We ran HSE06 on W_Ga near the a-Al2O3/a-InGa3Zn2O8 interface (distance from interface 1 into the amorphous InGa3Zn2O8: 6.4 Å) (remark: one site in one model; the glass itself may hold the carrier; includes a wider rearrangement of the stack; an unsure charge correction) and found that its transition level above valence band of amorphous InGa3Zn2O8 (+3/+2) is 2.66 eV.